Simulation summary

- CaGe (Cmcm), (001) surface, 15.7 Å film: DFT (LDA) average nearest-neighbour interatomic distance 2.776 Å, slab thickness between the outermost nuclei 14.15 Å, shortest interatomic distance d<sub>min</sub> 2.484 Å
- magnesium zinc oxide Mg<sub>3</sub>ZnO<sub>4</sub> (P3m1, No. 156), (11-20) facet, film thickness 8.0 Å: DFT (LDA) average nearest-neighbour interatomic distance 1.909 Å, slab thickness between the outermost nuclei 6.420 Å, shortest interatomic distance d<sub>min</sub> 1.844 Å
- Ni2MnGa (I4/mmm), (100) surface, 3.7 Å film: DFT-PBEsol average nearest-neighbour interatomic distance 2.409 Å, slab thickness between the outermost nuclei 2.216 Å, shortest interatomic distance d<sub>min</sub> 2.405 Å
- gallium indium nitride GaInN<sub>2</sub> (R-3m, No. 166), (11-20) facet, film thickness 4.8 Å: DFT-PBE average nearest-neighbour interatomic distance 2.157 Å, slab thickness between the outermost nuclei 3.432 Å, shortest interatomic distance d<sub>min</sub> 2.101 Å